Computed values

| Crystal | Case | Theory | Distance of the primary knock-on atom (PKA) from its initial position at 63.45 fs [angstrom] | Distance of the primary knock-on atom (PKA) from its initial position at 93.94 fs [angstrom] | Distance of the primary knock-on atom (PKA) from its initial position at 137.82 fs [angstrom] | Distance of the primary knock-on atom (PKA) from its initial position at 208.29 fs [angstrom] | Distance of the primary knock-on atom (PKA) from its initial position at 310.75 fs [angstrom] | Distance of the primary knock-on atom (PKA) from its initial position at 465.52 fs [angstrom] |
|---|---|---|---|---|---|---|---|---|
| WSe2 | recoiling Se atom, 2H polytype, bonded to 3 W, 150-atom cell at 0 K, at r2SCAN+rVV10's lattice, kicked about 3° off the line of one of its bonds, towards that neighbour, 3° from pointing at a bonded neighbour, 46° from the c axis, on a line that passes 0.1 Å from the W atom 2.5 Å ahead, one trajectory after a recoil of 35.7 eV | r2SCAN molecular dynamics | 0.74 | 1.69 | 2.43 | 2.02 | 0.33 | 0.64 |